First-principles data

compound  space group  case  theory  vacuum work function [eV]
L12 Fe3Ni  Pm-3m  (111) surface, 8.0 Å film  r2SCAN  5.08
HfRhPdSn  F-43m  (110) surface, 4.6 Å film  r2SCAN+SOC  4.10
BaCrS2  P4/nmm  (100) surface, 9.1 Å film  r2SCAN  3.37
Au8AgZn6(0001) surface  R-3  film thickness 10.6 Å  r2SCAN  4.65